DFT results

- Pb₂ZrRuO₆ in R3m, under 8 GPa pressure: r²SCAN DOS near EF (about ±0.2 eV) 0.274 states/eV per atom, spin polarization P close to the Fermi level -100 %, highest spin magnetic moment among all atomic sites 1.094 μB, H − H(Fm3̄m) -0.99 meV/atom